Compound & Space group & System & Method & Remark & E$_{surf}$ [J m⁻²] \\
\hline
HgGa$_{4}$P$_{4}$Se & R3m & (11-20)-oriented surface, 5.8 Å thick film & GGA-PBEsol & - & 0.72 \\
CrAl & P4/nmm & (110)-oriented surface, 12.6 Å thick film & r²SCAN & - & 2.09 \\
PdAl4Si & I41/amd & (110) surface, 8.4 Å film & PET-MAD-S 1.6 (machine-learned potential) & - & 1.19 \\
Al$_{5}$As$_{3}$Sb$_{2}$ & Cm & (010)-oriented surface, 8.3 Å thick film & MS2 & doubtful: it includes the strain energy of another functional's geometry & 0.75 \\
SrAgZnSi$_{2}$ & I-4m2 & (100)-oriented surface, 4.3 Å thick film & HSE03 & doubtful: it includes the strain energy of another functional's geometry & 0.94 \\
BiAsSe & Pnma & (110)-oriented surface, 7.0 Å thick film & r2SCAN+D3(BJ)-ATM+SOC & doubtful: it includes the strain energy of another functional's geometry & 0.48 \\
KAuS$_{3}$ & C2/c & (001)-oriented surface, 3.4 Å thick film & HSE & - & 0.08 \\
MnFeCoNi & I-4m2 & (100)-oriented surface, 5.2 Å thick film & HSEsol & doubtful: it includes the strain energy of another functional's geometry & 1.25 \\
AuCu$_{5}$ & Cmmm & (100)-oriented surface, 3.7 Å thick film & r²SCAN & - & 1.58 \\
Ti$_{3}$TaNb & C2/m & (110)-oriented surface, 12.8 Å thick film & HISS & doubtful: it includes the strain energy of another functional's geometry & 2.41 \\
NiCu$_{3}$ & Pmmn & (001)-oriented surface, 12.9 Å thick film & GGA-PBEsol & - & 1.83 \\
WPtNi & I4mm & (110)-oriented surface, 7.7 Å thick film & GGA-PBEsol & - & 2.96 \\
BaRhIrSn2 & I-4m2 & (100) surface, 4.4 Å film & DFT-LDA & doubtful: it includes the strain energy of another functional's geometry & 1.09 \\
RhPt3Pd3 & R-3 & (10-11) surface, 11.4 Å film & GGA-PBEsol & - & 2.47 \\
NpTe & Fm-3m & (110) surface, 12.9 Å film & MACE-MPA-0 (machine-learned potential) & - & 0.80 \\
La$_{3}$Cu$_{2}$Zn$_{7}$ & C2/m & (100)-oriented surface, 8.8 Å thick film & GGA-PBEsol & - & 1.07 \\